Formula	Space group	Functional	Remark	E_f [eV/atom]
trigonal ordered Sn0.5Si4.5C	P3m1	r2SCAN+rVV10	-	0.7
tetragonal Eu2Au4AgSn3	P-4m2	PET-OMat-S (machine-learned potential)	-	-0.5
monoclinic NaBiTi2O6 (BNT)	C2/m	LAK	doubtful: it includes the strain energy of another functional's geometry	-2.6
BaPbHfNbO6	P4/nmm	vdW-DF-cx	doubtful: it includes the strain energy of another functional's geometry	-2.9
cubic Rh3Ga	Fm-3m	MACE-MPA-0 (machine-learned potential)	-	-0.2
cubic Hf3AuN	Pm-3m	GGA-PBEsol	-	-1.1
MgCd2Hg2Te5	Cm	r²SCAN	-	-0.5
monoclinic PdOF3	C2/m	LDA	doubtful: it includes the strain energy of another functional's geometry	-1.0
monoclinic LaY4ScO9	Cm	r²SCAN	doubtful: it includes the strain energy of another functional's geometry	-3.8
trigonal ordered WReS1.5Te2.5	P3m1	r2SCAN+rVV10	doubtful	-0.2
NbMoAlC	P-3m1	r2SCAN+SOC	doubtful: it includes the strain energy of another functional's geometry	-0.4
cubic Pb3ZnS4	P-43m	GGA-PBEsol	-	-0.4